Formula & Symmetry & Method & Calculated bandgap [eV] & experimental value \\
\hline
triclinic ordered Hf₀.₅Zr₀.₅O₂ & #2 & DFT-HSE06 & 5.38 & - \\
rhombohedral LiHf₂Co₂CuSn₂ & #160 & DFT-HSE06 & 0.79 & - \\
triclinic GaSO₃Cl₂F & #2 & DFT-HSE06 & 5.76 & - \\
monoclinic ScWO₄ & #12 & DFT-HSE06 & 1.94 & - \\
zinc-blende gallium(III) nitride & - & DD-r2SCANH with spin-orbit coupling & 3.47 & band gap = 3.23 eV (zincblende, direct, modulated photoreflectance) \\
rhombohedral CdNi₂O₄ & #166 & DFT-r2SCAN & 0.00 & - \\
rhombohedral MgBeNH & #166 & rev-vdW-DF2 & 3.22 & - \\
rhombohedral MgTiF₆ (magnesium hexafluorotitanate) & #148 & DFT-HSE06 & 7.05 & - \\
triclinic PH₇ClF₃ & #1 & DFT-HSE06 & 6.47 & - \\
SrCaMg4BiSb3 & P3m1 & DFT-HSE06 & 1.39 & - \\
monoclinic ordered Cd₀.₂₅Zn₀.₇₅Sb₂O₄ & #5 & DFT-HSE06 & 3.36 & - \\
NaCl-type barium monoxide & - & DFT-HSE06 & 3.30 & band gap = 4.0 eV (rocksalt) \\
orthorhombic Sr₃AgHBrF₃ & #59 & DFT-r2SCAN & 0.08 & - \\
monoclinic RbBiSb & #12 & DFT-HSE06 & 0.53 & - \\
trigonal CaSiTeO₆ & #149 & DFT-HSE06 & 5.64 & - \\
tetragonal MgBe₄S₅ & #82 & DFT-HSE06 & 4.22 & - \\
monoclinic KAuBiBr & #12 & optB86b-vdW & 0.00 & - \\
tetragonal Ga₄Zr₃O₁₂ & #125 & DFT-HSE06 & 5.25 & - \\
GeSi7C8 & C2 & DFT-r2SCAN & 1.77 & - \\
LiSiBO4 & I-4 & DFT-r2SCAN & 7.40 & - \\
hexagonal CsZnSb & #194 & DFT-HSE06 & 1.12 & - \\
monoclinic CaCo₂O₄ & #10 & DFT-HSE06 & 3.86 & - \\
MgBeTe2 & I-42d & G0W0 with spin-orbit coupling & 3.27 & - \\
orthorhombic Ag₂HgThTi₄O₁₂ & #71 & r2SCANh & 1.84 & - \\